First-principles data

InGaAl4As4P2 [Cm], on the lattice of InGaAl4Sb4P2 by HSE06 => onset of strong absorption (10 per μm) 2.446 eV, reflectance at 589 nm 31.52 %, refractive index at 589 nm 3.531, extinction coefficient at 589 nm 0.310, refractive index at 193 nm 1.357, extinction coefficient at 193 nm 2.548
rhombohedral KBiSn2O6 [R3] by r2SCAN => onset of strong absorption (10 per μm) 3.720 eV, reflectance at 589 nm 14.74 %, refractive index at 589 nm 2.246, extinction coefficient at 589 nm 0.000, refractive index at 193 nm 2.171, extinction coefficient at 193 nm 1.042
trirutile Ta2VO6, (001) biaxial strain, ε∥ = +3%, ε⊥ = 0 by EV93 (remark: not the ground state) => onset of strong absorption (10 per μm) 1.250 eV, reflectance at 589 nm 14.77 %, refractive index at 589 nm 2.095, extinction coefficient at 589 nm 0.502, refractive index at 193 nm 1.952, extinction coefficient at 193 nm 1.399
Fr3RbBrCl3 [Amm2] by HSE06 => onset of strong absorption (10 per μm) 6.486 eV, reflectance at 589 nm 5.162 %, refractive index at 589 nm 1.588, extinction coefficient at 589 nm 0.000, refractive index at 193 nm 1.889, extinction coefficient at 193 nm 0.143
filled β-cristobalite-type CsTaN2 by PBEsol => onset of strong absorption (10 per μm) 2.357 eV, reflectance at 589 nm 26.39 %, refractive index at 589 nm 3.111, extinction coefficient at 589 nm 0.061, refractive index at 193 nm 2.278, extinction coefficient at 193 nm 0.926
rhombohedral GaAl2B2P5 [R3m], in the unit cell of GaAl2B2As5 by r2SCAN => onset of strong absorption (10 per μm) 2.666 eV, reflectance at 589 nm 30.75 %, refractive index at 589 nm 3.486, extinction coefficient at 589 nm 0.107, refractive index at 193 nm 1.547, extinction coefficient at 193 nm 2.809
monoclinic PbSnMgTe3 [C2/m], C2 configuration, 57% heteroatomic pairs by M11 (remark: doubtful: a label or description may not fit the structure that was computed) => onset of strong absorption (10 per μm) 5.273 eV, reflectance at 589 nm 25.27 %, refractive index at 589 nm 3.022, extinction coefficient at 589 nm 0.000, refractive index at 193 nm 4.727, extinction coefficient at 193 nm 2.905
orthorhombic ordered Ba0.25Sr0.75O2 [Pmm2] by TPSS => onset of strong absorption (10 per μm) 6.181 eV, reflectance at 589 nm 7.633 %, refractive index at 589 nm 1.764, extinction coefficient at 589 nm 0.000, refractive index at 193 nm 2.138, extinction coefficient at 193 nm 0.200
rhombohedral Sb2S3 [R-3c], under 1.5 GPa by PBEsol (remark: doubtful: it relaxed to a cell whose proportions differ from the given one's by over 8%) => onset of strong absorption (10 per μm) 1.223 eV, reflectance at 589 nm 51.88 %, refractive index at 589 nm 4.502, extinction coefficient at 589 nm 2.675, refractive index at 193 nm 1.268, extinction coefficient at 193 nm 1.810 [observed: Sb2S3 (amorphous) at ambient pressure: refractive index = 3.148 (at 633 nm, ellipsometry)]
tetragonal AgAlSe2 [P-4m2], -1.5% equibiaxial strain in (001) by r2SCAN => onset of strong absorption (10 per μm) 3.313 eV, reflectance at 589 nm 21.15 %, refractive index at 589 nm 2.696, extinction coefficient at 589 nm 0.125, refractive index at 193 nm 2.369, extinction coefficient at 193 nm 1.823 [observed: unstrained AgAlSe2 (chalcopyrite, I-42d): refractive index = 2.47]
HgBe4S5 [I-4] by PBE0 => onset of strong absorption (10 per μm) 5.107 eV, reflectance at 589 nm 15.86 %, refractive index at 589 nm 2.324, extinction coefficient at 589 nm 0.000, refractive index at 193 nm 2.371, extinction coefficient at 193 nm 0.318
SrO [P63/mmc], +2% biaxial strain in the (11-20) plane, other dimensions held by r2SCAN => onset of strong absorption (10 per μm) 4.150 eV, reflectance at 589 nm 10.73 %, refractive index at 589 nm 1.974, extinction coefficient at 589 nm 0.000, refractive index at 193 nm 1.704, extinction coefficient at 193 nm 0.741 [observed: unstrained SrO (Fm-3m): refractive index = 1.87 (at 589.3 nm, 293 K)]
monoclinic CuBSSe [Cc], -0.8% equibiaxial strain in (100) by r2SCAN => onset of strong absorption (10 per μm) 2.902 eV, reflectance at 589 nm 27.92 %, refractive index at 589 nm 3.241, extinction coefficient at 589 nm 0.005, refractive index at 193 nm 2.647, extinction coefficient at 193 nm 1.402
orthorhombic Li2BiSbS2Cl4 [Amm2] by HSE06+D3 => onset of strong absorption (10 per μm) 3.941 eV, reflectance at 589 nm 16.61 %, refractive index at 589 nm 2.376, extinction coefficient at 589 nm 0.000, refractive index at 193 nm 2.028, extinction coefficient at 193 nm 1.987
K2NaYCl6 [R-3], +1.5% biaxial strain in the (0001) plane by r2SCAN => onset of strong absorption (10 per μm) 5.974 eV, reflectance at 589 nm 6.466 %, refractive index at 589 nm 1.682, extinction coefficient at 589 nm 0.000, refractive index at 193 nm 2.134, extinction coefficient at 193 nm 0.897
trigonal CsInBiH [P3m1] by sX-LDA => onset of strong absorption (10 per μm) 1.647 eV, reflectance at 589 nm 32.06 %, refractive index at 589 nm 3.435, extinction coefficient at 589 nm 0.745, refractive index at 193 nm 0.741, extinction coefficient at 193 nm 1.623
hexagonal ordered Ga0.5Al0.5Se [P-6m2], (0001) biaxial strain, ε∥ = -3%, ε⊥ = 0 by rev-vdW-DF2 => onset of strong absorption (10 per μm) 2.737 eV, reflectance at 589 nm 29.09 %, refractive index at 589 nm 3.340, extinction coefficient at 589 nm 0.077, refractive index at 193 nm 1.936, extinction coefficient at 193 nm 2.565
Pb2CaB6O12 [R-3] by PBEsol => onset of strong absorption (10 per μm) 4.898 eV, reflectance at 589 nm 10.55 %, refractive index at 589 nm 1.962, extinction coefficient at 589 nm 0.000, refractive index at 193 nm 2.311, extinction coefficient at 193 nm 1.069
trigonal Zr2PtS6 [P-31m], +1% equibiaxial strain in (0001) by rev-vdW-DF2 => onset of strong absorption (10 per μm) 1.425 eV, reflectance at 589 nm 39.62 %, refractive index at 589 nm 3.417, extinction coefficient at 589 nm 1.768, refractive index at 193 nm 1.860, extinction coefficient at 193 nm 1.574
zinc-blende MgSe [F-43m] by PBEsol => onset of strong absorption (10 per μm) 3.814 eV, reflectance at 589 nm 17.65 %, refractive index at 589 nm 2.449, extinction coefficient at 589 nm 0.000, refractive index at 193 nm 2.401, extinction coefficient at 193 nm 1.490 [observed: MgSe (rock salt, Fm-3m): refractive index = 2.44 (at 589 nm)]
Pb2ZnWO6 [I4/m] by GAM => onset of strong absorption (10 per μm) 3.011 eV, reflectance at 589 nm 24.39 %, refractive index at 589 nm 2.951, extinction coefficient at 589 nm 0.000, refractive index at 193 nm 1.999, extinction coefficient at 193 nm 1.734
Na2ScBiSe2S2 [P2/m], +1.5% biaxial strain in the (001) plane by r2SCAN => onset of strong absorption (10 per μm) 2.632 eV, reflectance at 589 nm 27.79 %, refractive index at 589 nm 3.230, extinction coefficient at 589 nm 0.001, refractive index at 193 nm 0.803, extinction coefficient at 193 nm 1.500
orthorhombic ordered ZnSe0.125Te0.875 [Pmm2], [100]–[001] shear strain: +1.2% by BEEF-vdW => onset of strong absorption (10 per μm) 2.411 eV, reflectance at 589 nm 30.61 %, refractive index at 589 nm 3.456, refractive index at 193 nm 1.457
monoclinic MgK2SiTeSe3 [Cm] by PBEsol => onset of strong absorption (10 per μm) 3.030 eV, reflectance at 589 nm 21.44 %, refractive index at 589 nm 2.725, extinction coefficient at 589 nm 0.000, refractive index at 193 nm 1.974, extinction coefficient at 193 nm 2.135
tetragonal CrSn2O6 [P4_2/mnm], [110] axis strained uniaxially by -2.4% by r2SCAN => onset of strong absorption (10 per μm) 1.570 eV, reflectance at 589 nm 14.23 %, refractive index at 589 nm 2.040, extinction coefficient at 589 nm 0.521, refractive index at 193 nm 1.945, extinction coefficient at 193 nm 1.099
monoclinic In3GaAl2As6 [Cm] by r2SCAN => onset of strong absorption (10 per μm) 2.142 eV, reflectance at 589 nm 35.72 %, refractive index at 589 nm 3.922, extinction coefficient at 589 nm 0.421, refractive index at 193 nm 1.285, extinction coefficient at 193 nm 2.653
trigonal H8TiN2F6 [P-3m1], under 1 GPa by HSE06+D3 => onset of strong absorption (10 per μm) 7.327 eV, reflectance at 589 nm 4.033 %, refractive index at 589 nm 1.503, extinction coefficient at 589 nm 0.000, refractive index at 193 nm 1.711, extinction coefficient at 193 nm 0.000
orthorhombic BaCu2Se2 [Pnma] by r2SCAN => onset of strong absorption (10 per μm) 2.098 eV, reflectance at 589 nm 31.00 %, refractive index at 589 nm 3.441, extinction coefficient at 589 nm 0.473, refractive index at 193 nm 2.338, extinction coefficient at 193 nm 1.867
antifluorite Mg2Ge [Fm-3m] by r2SCAN => onset of strong absorption (10 per μm) 2.244 eV, reflectance at 589 nm 44.43 %, refractive index at 589 nm 4.992, extinction coefficient at 589 nm 0.169, refractive index at 193 nm 0.588, extinction coefficient at 193 nm 2.230 [observed: refractive index = 3.9 (at 550 nm, approximate value)]
chalcopyrite CuGaSe2 [I-42d], +1.6% biaxial strain in the (110) plane, other dimensions held by r2SCAN => onset of strong absorption (10 per μm) 1.729 eV, reflectance at 589 nm 34.02 %, refractive index at 589 nm 3.260, extinction coefficient at 589 nm 1.271, refractive index at 193 nm 2.096, extinction coefficient at 193 nm 1.780 [observed: unstrained CuGaSe2 (chalcopyrite, I-42d): refractive index = 2.72]
monoclinic Ca2Si3O8 [C2/m], +1% equibiaxial strain in (001) by HSE06 => onset of strong absorption (10 per μm) 7.990 eV, reflectance at 589 nm 6.668 %, refractive index at 589 nm 1.696, extinction coefficient at 589 nm 0.000, refractive index at 193 nm 1.875, extinction coefficient at 193 nm 0.001
cubic AgBC4N4 [P-43m] by r2SCAN+D4 => onset of strong absorption (10 per μm) 4.554 eV, reflectance at 589 nm 6.731 %, refractive index at 589 nm 1.701, extinction coefficient at 589 nm 0.000, refractive index at 193 nm 1.564, extinction coefficient at 193 nm 0.006